Ru(0001) (clean surface), HfCl4 adsorbed on a full inhibitor layer of butylamine (bound by BuNH2 → C4H10N* + ½ H2; 2.5 per nm²), less one molecule per cell,, in-plane cell area 1.57 nm² by r2SCAN+rVV10 -> shortest distance from the molecule's Cl to the surface's Ru 2.55 Å, shortest distance from the molecule's Hf to the surface's Ru 2.45 Å, Δz of the precursor's Hf from the undisturbed layer's top heavy atom, positive above it -2.0 Å, sum of the Bader net atomic charges over the adsorbed molecule -0.58 e